Computed values

[r²SCAN] Al5 Ru1 (space group P-62m): interband ε2 (0.5 eV) = 7.3, interband ε2 (0.75 eV) = 6.6, interband ε2 (1 eV) = 11, interband ε2 (1.25 eV) = 24, interband ε2 (1.5 eV) = 24, interband ε2 (2 eV) = 39
[r²SCAN] Mn1 Se2 Ti6 (space group P-62m): field gradient Vzz (Mn) = 1.96 ×10²¹ V/m², field gradient's asymmetry (Mn) = 0.00, quadrupole coupling size (Mn) = 15.7 MHz, highest NQR line (Mn) = 4.70 MHz, field gradient Vzz (Se) = -4.17 ×10²¹ V/m², field gradient's asymmetry (Se) = 0.00
[HSE06] Al2(HPO3)3 (space group P63/m): calculated band gap = 8.33 eV
[r²SCAN] Ba2LuBiO6 (space group R-3): mean electron effective mass = 0.38 electron masses